Calculated properties

- GaBNP in No. 12, atomically thin sheet, 5 layers: rVV10 ionization potential (IP) 5.5 eV